Computed values

monoclinic ZrO2 (P21/c), Nb on Zr's site next to Sc on Zr's site, charge 0, atom: O with 1 Nb at 1.88 Å, 1 Sc at 2.17 Å and 1 Zr at 2.22 Å, 1.9 Å from the defect; r2SCAN meta-GGA; Bader charge of O (ground state): -1.19 e; change in the Bader charge of O (from the perfect crystal): 0.11 e
cubic Y$_2$O$_3$ (Ia$\bar{3}$, No. 206), vanadium at the Y position, charge +2, on the Y site with 6 O at 2.25 to 2.33 Å, atom: O with 1 V at 1.77 Å and 3 Y at 2.49 to 2.55 Å, 1.8 Å from the defect; r2SCAN meta-GGA; Bader charge of O (ground state): -1.19 e; change in the Bader charge of O (from the perfect crystal): 0.28 e
zincblende GaAs, Mg–O defect pair (Mg$_\text{Ga}$–O$_\text{As}$), charge 0, atom: O with 2 Ga at 1.97 Å and 1 Mg at 2.00 Å, part of the defect; r2SCAN meta-GGA; Bader charge of O (ground state): -1.30 e
SiC (P6$_3$mc, No. 186), O_C at a single Shockley stacking fault (1SSF) of type (3,1) on (0001), 4H polytype, Zhdanov notation read towards the Si face, charge state 0; r2SCAN (VASP); Bader charge of O (on the site nearest the fault plane): -1.7 e; shortest O-Si distance (on the site nearest the fault plane): 1.676 Å; displacement of O off its site (on the site nearest the fault plane): 0.70 Å; Bader charge of O (far from the fault): -1.7 e; shortest O-Si distance (far from the fault): 1.676 Å; displacement of O off its site (far from the fault): 0.70 Å
monoclinic HfO2 (P21/c), Si on Hf's site next to interstitial Li, charge +1; r2SCAN meta-GGA; Bader charge of O (one atom 3.0 Å from the defect's centre): -1.34 e; Bader charge of Hf (one atom 3.2 Å from the defect's centre): 2.64 e; Bader charge of Hf (one atom 3.3 Å from the defect's centre): 2.67 e; Bader charge of Hf (one atom 3.4 Å from the defect's centre): 2.64 e; Bader charge of Hf (one atom 3.5 Å from the defect's centre): 2.66 e; Bader charge of Hf (one atom 3.6 Å from the defect's centre): 2.64 e
wurtzite ZnO, Ag–Sn defect pair (Ag$_\text{Zn}$–Sn$_\text{Zn}$), charge +1, atom: O with 2 Zn at 1.94 Å, 1 Sn at 2.11 Å and 1 Ag at 2.28 Å, 2.1 Å from the defect; r2SCAN meta-GGA; Bader charge of O (ground state): -1.26 e; change in the Bader charge of O (from the perfect crystal): 0.01 e
β-phase Ga$_2$O$_3$ (010) facet with a hydroxyl layer of 5.8 terminally bound and 5.8 bridge-bonded OH per nm², surface O atom (bonded to 2 H and Ga; 0.1 Å below the adsorbate-free surface's top heavy atom) beside intact adsorbed MoF6, coverage = 0.73/nm2; r2SCAN on r2SCAN+rVV10 geometries (remark: at best metastable, as a reacted form is lower; a bond of the surface opens); Bader charge of O (ground state): -1.27 e; Bader charge of O (with the core hole, counting its charge): -1.03 e
anatase TiO$_2$(101) fluorinated to 5.2 terminal and 5.2 bridging F per nm², O atom (in Cl2MoO2; bonded to Mo, and to 2 Ti of the surface) of reacted MoO2Cl2 (turned into Cl2FMoO2 (with F from the slab, on F and Ti)), coverage = 0.86/nm2; r2SCAN on r2SCAN+rVV10 geometries (remark: other products may be lower); Bader charge of O (ground state): -1.14 e; Bader charge of O (with the core hole, counting its charge): -0.76 e; adsorbate's gain of Bader electrons with the core hole (which overstates the charge transfer): 0.40
(101) face of alpha-cristobalite SiO$_2$ carrying 4.9 hydroxyls per square nanometre as single silanols, O atom (in C4H13N2O3Si; bonded to H and O; accepting an H bond from O, donating an H bond to O) of the adsorbed product of the step O-SiH(NMe2)2* + O3 → O-Si(NMe2)2(OOOH)* (earlier: SiH(NMe2)3 binds at O-H and loses NMe2 as HNMe2), coverage = 0.61/nm2; r2SCAN on r2SCAN+rVV10 geometries (remark: the product may have lower forms); Bader charge of O (ground state): -0.66 e
α-SnO (P4/nmm, No. 129), In–vacancy defect pair (In$_\text{Sn}$–V$_\text{O}$), charge -1, atom: O with 3 Sn at 2.17 to 2.19 Å and 1 In at 2.38 Å, 2.4 Å from the defect; r2SCAN meta-GGA (remark: the vacancy's electrons may be shared out unevenly); Bader charge of O (ground state): -1.31 e; change in the Bader charge of O (from the perfect crystal): 0.01 e
amorphous SiO2 between TiN(001) electrodes with 1.7 more O per nm², O atom (bonded to 1 Si at 1.62 Å and 1 La at 2.20 Å with an angle of 149°; bonded to the added La; 3.7 Å into the amorphous SiO2 from the electrode's outer plane) at La on Si's site (2.9 Å into the amorphous SiO2 from the electrode's outer plane) in a stack; r2SCAN meta-GGA (remark: one small model of the interface; atoms move off their sites); Bader charge of O (ground state): -1.50 e; gain of electrons on the atom with a core hole (in the bands within about 1 eV of the Fermi level): 0.00
β-Si3N4(0001) with 6.0 Si-H and 6.0 NH per nm², O atom (in HO2; bonded to H and O; donating an H bond to N) of reacted O2 (turned into HO2 (with H from the slab, on Si)), coverage = 0.67/nm2; r2SCAN on r2SCAN+rVV10 geometries (remark: other products may be lower; less sure, as electrons probably drifted into a level that the hole pulls down); Bader charge of O (with the core hole, counting its charge): -0.42 e; adsorbate's gain of Bader electrons with the core hole (which overstates the charge transfer): 0.42
InGaZnO$_4$ (amorphous, 6.9 surface OH per nm²), surface O atom (bonded to Ga, and to Ta of the adsorbate; 0.6 Å above the adsorbate-free surface's top heavy atom) beside the adsorbed product of the step O-H* + O-Ta(NtBu)(NEt2)2* → (O)2Ta(NtBu)(NEt2)* + HNEt2 (earlier: Ta(NtBu)(NEt2)3 binds at O-H and loses NEt2 as HNEt2), coverage = 0.86/nm2; r2SCAN on r2SCAN+rVV10 geometries (remark: one small patch, and a learned potential made the glass; the surface is metastable, as it has a lower form; the product may have lower forms); Bader charge of O (ground state): -1.20 e; Bader charge of O (with the core hole, counting its charge): -0.73 e
ZrSiO$_4$ (I4$_1$/amd, No. 141), P–Y defect pair (P$_\text{Si}$–Y$_\text{Zr}$), in the q = 0 charge state; r2SCAN meta-GGA; Bader charge of O (mean over 2 atoms 1.3 Å from the defect's centre): -1.51 e; Bader charge of O (mean over 2 atoms 2.4 Å from the defect's centre): -1.51 e; Bader charge of O (mean over 2 atoms 2.8 Å from the defect's centre): -1.49 e; Bader charge of O (mean over 2 atoms 2.9 Å from the defect's centre): -1.50 e; Bader charge of O (mean over 2 atoms 3.7 Å from the defect's centre): -1.50 e; Bader charge of Si (one atom 4.5 Å from the defect's centre): 3.19 e
MgO (Fm-3m), Ni on Mg's site, charge +2; r2SCAN meta-GGA; Bader charge of O (mean over 6 atoms 1.9 Å from the defect's centre): -1.39 e; Bader charge of Mg (mean over 9 atoms 3.0 Å from the defect's centre): 1.67 e; Bader charge of Mg (mean over 2 atoms 4.3 Å from the defect's centre): 1.67 e
A-type La$_2$O$_3$, Zr–H defect pair (Zr$_\text{La}$–H$_\text{i}$), charge -2, atom: O with 5 La at 2.47 to 2.80 Å, 3.4 Å from the defect; r2SCAN meta-GGA; Bader charge of O (ground state): -1.43 e; change in the Bader charge of O (from the perfect crystal): 0.01 e
rhombohedral LaAlO3 (R-3c), Mg on Al's site next to Sr on La's site, charge 0, atom: O with 1 O at 1.54 Å, 1 Al at 1.89 Å, 1 Mg at 2.19 Å, 3 La at 2.57 to 3.06 Å and 1 Sr at 2.85 Å, 2.2 Å from the defect; r2SCAN meta-GGA; Bader charge of O (ground state): -0.85 e; change in the Bader charge of O (from the perfect crystal): 0.70 e
hafnon (HfSiO$_4$), F–vacancy defect pair (F$_\text{O}$–V$_\text{O}$), in the q = +3 charge state; r2SCAN meta-GGA; Bader charge of O (one atom 3.2 Å from the defect's centre, the higher in value of 2 sorts there): -1.47 e; Bader charge of O (mean over 2 atoms 3.3 Å from the defect's centre): -1.48 e; Bader charge of O (one atom 3.5 Å from the defect's centre): -1.47 e; Bader charge of Si (mean over 2 atoms 3.6 Å from the defect's centre): 3.19 e; Bader charge of Hf (one atom 3.6 Å from the defect's centre): 2.76 e; Bader charge of Hf (one atom 3.8 Å from the defect's centre): 2.71 e
(2×2)-O/Ru(0001) (0.25 ML, hcp hollow), surface O atom (bonded to 2 Ru, and to C of the adsorbate; 0.4 Å above the adsorbate-free surface's top heavy atom) beside intact adsorbed CpH, coverage = 0.99/nm2; r2SCAN on r2SCAN+rVV10 geometries (remark: a bond of the surface opens); Bader charge of O (ground state): -1.05 e; Bader charge of O (with the core hole, counting its charge): -0.71 e
MoSi$_2$ (I4/mmm, No. 139), (001) cleavage through a layer of interstitial O, C11b structure with 2.44 O atoms per nm² (equivalently 1 per 4 2D primitive cells), neutral cell, separation between planes 1.33 Å apart, both faces terminated by Si, relaxed fracture surface with O on it; r2SCAN meta-GGA; Bader charge of O: -1.53 e; shortest O-Si distance: 1.75 Å; height of O above the outermost host atom: 1.10 Å
AlN(0001) with OH (θ = 3/4) and H$_2$O (θ = 1/4) coadsorbed on separate top-layer Al atoms, surface O atom (bonded to H and Al, and to Mo of the adsorbate; donating an H bond to O; 0.1 Å above the adsorbate-free surface's top heavy atom) beside intact adsorbed MoO2Cl2, coverage = 1.00/nm2; r2SCAN on r2SCAN+rVV10 geometries (remark: the slab has an unscreened polarization field; the surface is metastable, as it has a lower form); Bader charge of O (ground state): -1.45 e; Bader charge of O (with the core hole, counting its charge): -0.89 e